1. YbHfCo4 (F-43m): DFT-r2SCAN maximum on-site magnetic moment 1.46 μ_B, spontaneous magnetization 0.61 T, absolute value of the spin polarization at EF 61 %, energy of the lowest non-ferromagnetic order relative to the ferromagnetic state 58 meV per magnetic atom
2. OF₂ (No. 44): rev-vdW-DF2 net magnetization 0.0 Bohr magnetons per atom
3. V₂TiCN₂ (No. 194): DFT-r2SCAN density ρ 5.83 g/cc, formation energy with respect to competing phases 99 meV/atom, cohesion energy 6.41 eV/atom, N(EF) 0.16 per eV per atom
4. LiCu2Sb (I4/mmm): DFT-r2SCAN atomic volume 15 Å³ per atom
5. HgLuF₅ (No. 15): PBE0 calculated direct band gap 5.57 eV, density ρ 6.23 g/cc, formation energy with respect to competing phases 44 meV/atom
6. Al₃IrHf₂ (No. 166), (213̄1) face: DFT-r2SCAN workfunction 3.9 eV
7. Zr₁₃Mg₄O₃₀ (No. 2), (22̄1) face: DFT-r2SCAN E_vac − E_VBM 6.8 eV
8. VW4 (R-3m): DFT-r2SCAN atomic volume 15 Å³ per atom